Calculated properties

Q: What does MS2 give for cubic ZnAg<sub>3</sub> (space group #221)?
A: The volume is 16.0 Å³/atom.

Task: estimate the BEEF-vdW result for orthorhombic CoCu<sub>7</sub> (space group #69).
Answer: volume 12.1 Å³/atom

Q: What does PET-MAD-S 1.6 (machine-learned potential) give for hexagonal Mo<sub>4</sub>AlGeC<sub>2</sub> (space group #187)?
A: The lowest optical phonon at the zone centre (negative if imaginary) is 75.30 cm⁻¹.

Task: estimate the DFT-PBEsol result for monoclinic ZrTaVSi<sub>6</sub> (space group #3).
Answer: elastic Debye temperature 621.5 K

Q: What does MACE-MPA-0 (machine-learned potential) give for tetragonal K<sub>2</sub>CdSnO<sub>4</sub> (space group #82) (remark: doubtful: it relaxed to a cell whose proportions differ from the given one's by over 8%; without LO-TO splitting)?
A: The highest zone-center phonon frequency is 620 cm-1.

Measurements on unstrained Ga2O3 (C2/m) find a band gap of 4.8 eV (approximate).
Task: estimate the DFT-r2SCAN result for Ga2O3 (space group Pbcn) (+1% biaxial strain in the (010) plane, other dimensions held).
Answer: theoretical band gap 3.04 eV

Q: What does DFT-PBEsol give for orthorhombic W<sub>2</sub>IrPt (space group #65)?
A: The lowest optical phonon at the zone centre (negative if imaginary) is 82.76 cm⁻¹, the electron-phonon coupling constant λ is 0.504 and the electrons' mean free path at 300 K is 8.204 nm.

Q: What does vdW-DF2 give for trigonal InAlMo<sub>2</sub>O<sub>8</sub> (space group #164)?
A: The formation energy is -2.49 eV/atom.